{"formula": "GaAs", "case": "Bi incorporated on the Ga sublattice, most stable geometry for each charge state", "xc": "r2SCAN", "ε(2+/+) − Ev [eV]": 0.04, "pressure coefficient of the (+2/+1) transition level relative to the valence band maximum [meV/GPa]": 3, "shift per unit pressure of the (+2/+1) trap depth measured from the conduction band edge, EC − ET [meV/GPa]": 107}
{"formula": "monoclinic HfO₂", "sg": "P2₁/c, monoclinic", "case": "defect pair of Lu incorporated on the Hf sublattice and C incorporated on the O sublattice, most stable geometry for each charge state", "xc": "DD-r2SCAN", "remark": "not checked against measurements", "ε(2+/0) − Ev [eV]": 3.54, "pressure coefficient of the (+2/0) transition level relative to the valence band maximum [meV/GPa]": 21, "shift per unit pressure of the (+2/0) trap depth measured from the conduction band edge, EC − ET [meV/GPa]": -14}
{"formula": "Ge₄SeS₃", "sg": "P-1, triclinic", "case": "Al interstitial, chemically ordered alloy", "xc": "HSE06", "remark": "a lower state may be missing; this method missed its lab check", "ε(3+/+) − Ev [eV]": 0.48, "Ec − ε(3+/+) [eV]": 1.16}
{"formula": "Mg₃CdTe₄", "sg": "P-43m, cubic", "case": "Al incorporated on the Cd sublattice, chemically ordered alloy", "xc": "DD-RSH-CAM", "remark": "spin-orbit coupling matters here, and is left out; this method missed its lab check", "ε(+/-) − Ev [eV]": 2.94, "Ec − ε(+/-) [eV]": 0.42}
{"formula": "Si2CN4", "sg": "Aea2", "case": "interstitial Pd", "xc": "G0W0 from r2SCAN + r2SCAN relaxation energies", "remark": "a lower state may be missing; less sure for a partly filled d or f shell; the host's gap may be too narrow; not converged with the cell's size; not checked against measurements", "ε(+/0) − Ev [eV]": 2.82}
{"formula": "hexagonal La2O3", "sg": "P-3m1", "case": "Cr on La's site, net spin 1 μB at charge +2 and 2 μB at charge +1", "xc": "HSE06", "ε(2+/+) − Ev [eV]": 1.36, "Ec − ε(2+/+) [eV]": 3.88}
{"formula": "α-quartz GeO₂", "case": "Ag incorporated on the Ge sublattice", "xc": "DD-RSH-CAM", "remark": "less sure for a partly filled d or f shell; the host's gap may be too wide", "ε(0/-) − Ev [eV]": 4.54, "Ec − ε(0/-) [eV]": 3.84, "ε(-/2-) − Ev [eV]": 5.69, "Ec − ε(-/2-) [eV]": 2.68, "ε(2-/3-) − Ev [eV]": 6.77, "Ec − ε(2-/3-) [eV]": 1.60}
{"formula": "MgO", "case": "K incorporated on the Mg sublattice", "xc": "HSE06", "remark": "a charge may not be stable; the host's gap may be too narrow; not checked against measurements", "ε(+/0) − Ev [eV]": 0.06, "Ec − ε(+/0) [eV]": 6.47}
{"formula": "wurtzite GaN", "sg": "P63mc", "case": "Be on Ga's site next to Ca on Ga's site, net spin 0 μB at charge 0 and 1 μB at charge -1", "xc": "HSE06", "ε(0/-) − Ev [eV]": 0.84, "Ec − ε(0/-) [eV]": 2.38}
{"formula": "an extra Ni atom in hydrogenated amorphous carbon (a-C:H) with 36% H", "case": "mean over cells' lowest sites", "xc": "HSE06 on r2SCAN geometries", "remark": "not checked against measurements; the glass is a bond-switching model; charge or spin leaves the guest in some cells; an electronic state is unsure; inside a band", "ε(2+/+) − Ev [eV]": -1.37}
{"formula": "interstitially incorporated Ir in amorphous Si₂N₂O", "case": "mean over the most stable site of each cell", "xc": "PBEsol on r2SCAN geometries", "remark": "not checked against measurements; a learned potential made the glass; the guest binds to a flaw of the glass in some cells; inside a band", "ε(3+/2+) − Ev [eV]": -0.90}
{"formula": "Si", "case": "defect pair of the N interstitial and Sb on a lattice site, most stable geometry for each charge state", "xc": "HSE06", "ε(+/0) − Ev [eV]": 0.42, "pressure coefficient of the (+1/0) transition level relative to the valence band maximum [meV/GPa]": 11, "shift per unit pressure of the (+1/0) trap depth measured from the conduction band edge, EC − ET [meV/GPa]": -29}
{"formula": "rhombohedral LaAlO₃", "case": "Zn interstitial", "xc": "DD-RSH-CAM", "remark": "a lower state may be missing; r2SCAN misplaces the host's 4f levels; the host's gap may be too wide; this method missed its lab check", "ε(2+/+) − Ev [eV]": 5.04, "Ec − ε(2+/+) [eV]": 1.37, "ε(+/0) − Ev [eV]": 5.60, "Ec − ε(+/0) [eV]": 0.82, "ε(0/-) − Ev [eV]": 5.90, "Ec − ε(0/-) [eV]": 0.52}
{"formula": "β-Ga₂O₃", "sg": "C2/m, monoclinic", "case": "defect pair of a Ga monovacancy and F incorporated on the O sublattice, with the Ga site 4-coordinated by O (⟨d⟩ = 1.84 Å) and the O site 3-coordinated by Ga (⟨d⟩ = 1.91 Å), net spin moment 3 μ_B at q = +1, 2 μ_B at q = 0, q = 0 metastable", "xc": "DD-r2SCAN", "remark": "the spin is unsure", "ε(+/0) − Ev [eV]": 1.91, "Ec − ε(+/0) [eV]": 3.64}
{"formula": "tetragonal BaTiO3", "sg": "P4mm", "case": "Ag on Ba's site", "xc": "r2SCAN with HSE06 band edges", "remark": "the perfect host is probably unstable at 0 K; less sure for a partly filled d or f shell; the host's gap is unsure; this method missed its lab check", "ε(+/-) − Ev [eV]": 0.93, "Ec − ε(+/-) [eV]": 2.38}
{"formula": "α-Al₂O₃", "sg": "R-3c, rhombohedral", "case": "Tc incorporated on the Al sublattice, total spin moment of 2 μB in the 0 charge state and 1 μB in the -1 charge state", "xc": "r2SCAN", "remark": "this method missed its lab check", "ε(0/-) − Ev [eV]": 4.78, "Ec − ε(0/-) [eV]": 2.37}